First-principles data

amorphous In-Ga oxide (In:Ga = 1:1), O atom (bonded to 3 In and 1 Ga; 3.20 Å from the defect) at an O vacancy holding one H (charge +1; as H on metal; the missing O was bonded to 1 In and 2 Ga; nearest metals Ga at 1.6 Å, In at 2.2 Å, Ga at 2.8 Å, In at 3.4 Å and Ga at 3.6 Å) / r²SCAN (remark: such values missed their lab check; a learned potential made the glass; includes a lasting rearrangement of the glass) / C_Q(¹⁷O): -2.42 MHz / asymmetry parameter η of the electric field gradient tensor: 0.43
a-Ga-Zn-O (cation ratio Ga:Zn = 1:5), O atom (bonded to 1 Ga and 3 Zn at 1.87 to 2.09 Å), quenched, defect-free, sample ID 6 / LAK on r2SCAN geometries (remark: such values missed their lab check; a learned potential made the glass; the sign means little, as η is near 1) / C_Q(¹⁷O): -2.98 MHz
amorphous In-Ga-Zn-O (In:Ga:Zn = 5:1:3), O atom (bonded to 3 In; 3.74 Å from the defect) at interstitial H (charge -1; as a hydroxyl; nearest metals In at 2.3 Å, Zn at 2.5 Å, In at 2.5 Å, In at 2.7 Å and Zn at 3.0 Å) / HSE06 on r2SCAN geometries (remark: such values missed their lab check; a learned potential made the glass; metals trap two of the electrons, and in HSE06 such forms are almost never as stable as charge +1; includes a lasting rearrangement of the glass) / C_Q(¹⁷O): 5.77 MHz
amorphous In-Ga-Zn oxide (In:Ga:Zn = 1:3:6), O atom (bonded to 2 In and 2 Zn; 3.77 Å from the defect) at an O vacancy with one H 4.0 Å away (charge -1; as H on metal; the missing O was bonded to 2 Ga and 2 Zn; the metals nearest to the vacant site are Ga at 1.3 Å, Zn at 1.8 Å, Zn at 2.0 Å, Zn at 3.1 Å and Ga at 3.6 Å) / HSE06 on r2SCAN geometries (remark: such values missed their lab check; a learned potential made the glass; metals trap two of the electrons, and in HSE06 such forms are almost never as stable as charge +1; includes a lasting rearrangement of the glass) / C_Q(¹⁷O): 3.37 MHz
a-In-Zn-O (cation ratio In:Zn = 5:1), O atom (bonded to 2 In and 1 Zn at 1.95 to 2.15 Å), quenched, defect-free, sample ID 7 / r2SCAN with semicore states (remark: such values missed their lab check; a learned potential made the glass) / C_Q(¹⁷O): -3.29 MHz
a-Ga-Zn-O (cation ratio Ga:Zn = 5:1), O atom (bonded to 2 Ga and 1 Zn at 1.87 to 1.97 Å), quenched, defect-free, sample ID 3 / r2SCAN with semicore states (remark: such values missed their lab check; a learned potential made the glass) / C_Q(¹⁷O): 5.83 MHz
amorphous In-Ga-Zn oxide (In:Ga:Zn = 10:1:1), O atom (bonded to 2 In and 1 Zn at 1.90 to 2.14 Å), defect-free, quenched sample 5 / LAK on r2SCAN geometries (remark: such values missed their lab check; a learned potential made the glass) / C_Q(¹⁷O): -5.61 MHz
a-In-Zn-O (cation ratio In:Zn = 1:2), O atom (bonded to 1 In and 3 Zn at 1.93 to 2.23 Å), quenched, defect-free, sample ID 4 / LAK on r2SCAN geometries (remark: such values missed their lab check; a learned potential made the glass) / C_Q(¹⁷O): 2.53 MHz
amorphous In-Ga-Zn-O (In:Ga:Zn = 3:1:1), O atom (bonded to 3 In and 1 Ga; 3.63 Å from the defect) at interstitial H (charge -1; as a hydroxyl; nearest metals Ga at 2.5 Å, In at 2.6 Å, In at 2.6 Å, Ga at 2.6 Å and In at 3.1 Å) / HSE06 on r2SCAN geometries (remark: such values missed their lab check; a learned potential made the glass; metals trap two of the electrons, and in HSE06 such forms are almost never as stable as charge +1) / C_Q(¹⁷O): 4.24 MHz
a-In-Zn-O (cation ratio In:Zn = 2:1), O atom (bonded to 1 In and 3 Zn; 2.78 Å from the defect) at interstitial H (charge -1; as H on metal; nearest metals Zn at 1.7 Å, In at 1.9 Å, Zn at 2.8 Å, Zn at 3.0 Å and Zn at 3.4 Å) / r²SCAN (remark: such values missed their lab check; a learned potential made the glass; usually not the lowest form at this charge; includes a lasting rearrangement of the glass; the sign means little, as η is near 1) / C_Q(¹⁷O): 1.82 MHz / asymmetry parameter η of the electric field gradient tensor: 0.95
a-In-Ga-O (cation ratio In:Ga = 3:1), O atom (bonded to 4 In; 3.66 Å from the defect) at an O vacancy holding two H (charge +2; as one H on metal and a hydroxyl; the missing O was bonded to 4 In; nearest metals In at 2.2 Å, In at 2.2 Å, In at 2.2 Å, In at 2.7 Å and In at 3.8 Å) / HSE06 on r2SCAN geometries (remark: such values missed their lab check; a learned potential made the glass; the sign means little, as η is near 1) / C_Q(¹⁷O): 1.72 MHz
amorphous In-Ga-Zn-O (In:Ga:Zn = 1:1:2), O atom (bonded to 1 Ga and 2 Zn at 1.80 to 1.99 Å), quenched, defect-free, sample ID 8 / r2SCAN with semicore states (remark: such values missed their lab check; a learned potential made the glass) / C_Q(¹⁷O): -3.72 MHz
a-In-Ga-O (cation ratio In:Ga = 2:1), O atom (bonded to 1 In and 2 Ga; 3.85 Å from the defect) at an O vacancy holding one H (charge -1; as H on metal; the missing O was bonded to 4 In; nearest metals In at 2.1 Å, In at 2.2 Å, In at 2.3 Å, In at 2.4 Å and Ga at 2.7 Å) / r²SCAN (remark: such values missed their lab check; a learned potential made the glass; it may ionize in a larger cell; metals trap two of the electrons, and in HSE06 such forms are almost never as stable as charge +1) / C_Q(¹⁷O): 4.63 MHz / asymmetry parameter η of the electric field gradient tensor: 0.15
amorphous In-Ga-Zn-O (In:Ga:Zn = 2:1:3), O atom (bonded to 1 In, 1 Ga and 1 Zn; 3.99 Å from the defect) at interstitial H (charge -1; as H on metal; nearest metals Zn at 1.7 Å, In at 1.9 Å, Zn at 2.9 Å, Zn at 3.4 Å and Ga at 3.5 Å) / r²SCAN (remark: such values missed their lab check; a learned potential made the glass; usually not the lowest form at this charge; includes a lasting rearrangement of the glass) / C_Q(¹⁷O): 4.58 MHz / asymmetry parameter η of the electric field gradient tensor: 0.85
amorphous Ga-Zn oxide (Ga:Zn = 1:2), O atom (bonded to 1 Ga and 3 Zn; 3.29 Å from the defect) at interstitial H (charge -1; as H on metal; nearest metals Zn at 1.7 Å, Zn at 1.8 Å, Zn at 2.7 Å, Zn at 3.0 Å and Zn at 3.3 Å) / r²SCAN (remark: such values missed their lab check; a learned potential made the glass; usually not the lowest form at this charge; includes a lasting rearrangement of the glass) / C_Q(¹⁷O): 1.96 MHz / asymmetry parameter η of the electric field gradient tensor: 0.81
a-In-Ga-O (cation ratio In:Ga = 1:2), O atom (bonded to 1 In and 2 Ga; 2.64 Å from the defect) at an O vacancy (charge +2; the missing O was bonded to 1 In and 2 Ga; nearest metals Ga at 1.7 Å, Ga at 2.0 Å, In at 2.5 Å, Ga at 3.0 Å and Ga at 3.0 Å) / r²SCAN (remark: such values missed their lab check; a learned potential made the glass) / C_Q(¹⁷O): 5.59 MHz / asymmetry parameter η of the electric field gradient tensor: 0.76